Compound & Space group & Case & Theory & Remark & Result \\
\hline
Mo((CH3)3CN)2 adsorbed on Mo(321) & - & - & r2SCAN+rVV10//rev-vdW-DF2 & the same calculation in rev-vdW-DF2 missed its lab check & formation energy referenced to solid Mo and gas-phase CH$_4$, NH$_3$ and H$_2$ 2.49 eV \\
Cl on O's site in amorphous InGaZnO4 of low density (5.24 g/cm³) & - & at an O site originally bonded to Zn at 2.02 Å, Zn at 2.04 Å, In at 2.22 Å, In at 2.23 Å, Fermi level at the conduction band minimum, against ½Cl2 and ½O2 & DFT-HSE06 & a learned potential made the glass; not checked against measurements; one site in one model & charged-state formation energy (q = +1) 1.19 eV; charged-state formation energy (q = -1) 2.42 eV \\
amorphous SiO$_2$ with 4.1 × 10¹⁴ F atoms/cm² & - & reaction RuO4 → RuO4* (with its Ru=O added across a bond of the surface's Si, which opens), cell footprint 1.45 nm², gas pressure set to 10 Pa & transition-state theory on ωB97M-V//r2SCAN+rVV10 & r2SCAN+rVV10 missed its lab check on sticking probabilities; a higher saddle may lie on the way; an unconfirmed saddle; its electronic state is in doubt; one patch of a glass that a learned potential made; the product is barely a minimum; the slab has a lower form; with estimated vibrations & lg(k$_{rev}$/s⁻¹), T = 250 °C 12.6 \\
Mg on W's site in free-standing monolayer 2H-WS2 & - & - & r2SCAN+rVV10 & such values missed their lab check & (1+/0) donor level above the valence band 0.02 eV; (1+/0) donor level below the conduction band 1.96 eV; Fermi-level position of the +1/0 charge-state transition, with the vacuum level as zero -5.94 eV; (0/1-) acceptor level above the valence band 1.02 eV; (0/1-) acceptor level below the conduction band 0.95 eV; Fermi-level position of the 0/-1 charge-state transition, with the vacuum level as zero -4.93 eV \\
fluorinated monoclinic HfO2(-111), with 18.3 F per nm² & - & top Hf atom (originally bonded to already come out onto the surface, 6.3 Å from its site, and has 6 F) carrying 1 py (py = pyridine), in a rebuilt form of the surface, 1.31 nm² cell & r2SCAN+rVV10 & the surface has many rebuilt forms, and lower ones may exist; the surface is metastable, as it has a lower form & Bader atomic charge of Hf 2.83 e; combined Bader charge of the ligands 0.19 e; distance the Hf atom is displaced outwards -1.00 angstrom; smallest bond length linking the hafnium atom to the surface 2.06 angstrom; no. of Hf-surface bonds left 4 \\
gas-phase ion-pair formation e⁻ + Sn(CH2Ph)Cl3 → Sn(CH2Ph)Cl2⁺ + Cl⁻ + e⁻ & - & - & ωB97M-V//ωB97X-D3(BJ) & not checked against measurements & thermodynamic threshold energy at 0 K 7.59 eV \\
platinum dialuminide (PtAl$_2$) & No. 225 & brittle cleavage parallel to the (100) crystallographic plane, fluorite, interlayer spacing at the cut 1.47 Å, complementary Pt and Al terminations & DFT-r2SCAN & - & number of broken bonds per unit area 34.5 per nm²; longitudinal modulus along the plane normal 191 GPa \\
gas-phase dissociation Si(NMe2)2(OMe) → Si(NMe2)2 + OCH3 & - & - & B2GP-PLYP-D3(BJ)//ωB97X-D3(BJ) & not checked against measurements & BDE(0 K) 2.94 eV \\
o-hafnium dioxide & No. 29 & fluorine on the oxygen site (FO), charge 0, spin 1/2, on the O site with 3 Hf at a mean 2.10 Å, about C1 symmetry, nucleus: Hf with 6 O at 2.06 to 2.38 Å and 1 F at 2.19 Å, with the most spin & DFT-HSE06 & this charge is never the stable one; the electron may be partly the host's own & net spin within the atom's Voronoi cell 0.276 electrons; s contribution to the site's PAW-sphere spin magnetisation 0.002 electrons; p-orbital spin population in the atom's PAW sphere 0.003 electrons; N$_d$↑ − N$_d$↓ in the atom's PAW sphere 0.242 electrons \\
initially bare TiN(100), then modified (N replaced by 2 O: 1.4 per nm²) & - & recoil ejection of TiO from the surface, kick along the outward normal to the group TiO as a whole, which has 4 Ti-N and 1 Ti-O bonds to the surface and whose Ti lies 1.65 Å below the highest atom, 0.71 nm² cell at 0 K, one trajectory after a recoil of 7.51 eV & r2SCAN molecular dynamics & - & vertical displacement of TiO at 170.93 fs 3.52 angstrom \\
tantalum(III) nitride (TaN) & No. 187 & WC-type phase, hydrostatically compressed to 8 GPa, then sheared along [1-100] on (0001), other stresses kept at their preload values, stress and strain measured from the preloaded state & DFT-r2SCAN & - & d(Ta–N) of the most stretched bond at shear strain γ = 16.4% 2.526 angstrom; d(Ta–N) of the most stretched bond at shear strain γ = 17.5% 2.567 angstrom; d(Ta–N) of the most stretched bond at shear strain γ = 19.2% 2.627 angstrom; d(Ta–N) of the most stretched bond at shear strain γ = 21% 2.689 angstrom \\
clean (110)-oriented NiAl surface & - & surface Ni atom (bonded to H, 6 Al and 4 Ni; 0.2 Å below the adsorbate-free surface's top heavy atom) beside reacted B2H6 (split into B2H5 (on Al and Ni) and H (on Ni)), adsorption density 1.08 nm⁻² & RPBE ΔSCF on r2SCAN+rVV10 geometries & its lab check passed, but had no case like this; other products may be lower & Fermi-referenced Ni 2p3/2 XPS binding energy calibrated to a single measured peak 852.72 eV; Ni 2p3/2 binding energy shift relative to the substrate peak -0.16 eV \\
gas-phase ligand-exchange reaction BBr3 + AlCl3 → BBr2Cl + AlBrCl2 & - & - & PW6B95-D3(BJ)//ωB97X-D3(BJ) & not checked against measurements & 298 K enthalpy of the transition structure for elementary step 2 of 2 on the singlet PES relative to infinitely separated reactants -33.2 kJ/mol \\
gas-phase dissociative ionization e⁻ + SiH2(NHtBu)2 → SiH2(NHtBu)⁺ + NHtBu + 2 e⁻ & - & - & PBE0-D3(BJ)//ωB97X-D3(BJ) & not checked against measurements & thermodynamic threshold energy at 0 K 10.36 eV \\
CH$_2$C(C)C(C)CH$_2$ on Ru(0001) with 3.9 preadsorbed O atoms per nm² & - & A = 1.02 nm² & optB88-vdW//rev-vdW-DF2 & the same calculation in rev-vdW-DF2 missed its lab check on clean surfaces; the layer rearranges into a higher form than its reference, and a lower one may exist & formation energy referenced to gas-phase CH$_4$ and H$_2$ 6.40 eV; change in adsorption energy relative to the clean surface (positive = weaker binding) 0.90 eV \\
one He atom on free-standing monolayer 1H-WSe2 with two Se vacancies, one in each face and as close as they can be & - & - & RPBE-D3(0) on r2SCAN+rVV10 geometries & r2SCAN+rVV10 missed its lab check on the few such cases measured & E$_{ad}$ at the equilibrium physisorption distance (negative means bound) -0.045 eV \\